With DFT-HSE06, we obtain for a Si atom (bonded to 1 O at 1.66 Å and 3 Si at 2.34 to 2.46 Å; 2.9 Å from the defect's centre; 2.0 Å into the Si from the interface) at interstitial H (charge 0; spin moment 1 μB; 0.1 Å into the Si from the interface) in a stack of model 2 of the SiO2/Si(001) interface (remark: one small model of the interface) a net charge on Si from ground-state IAO population analysis of 0.60 e.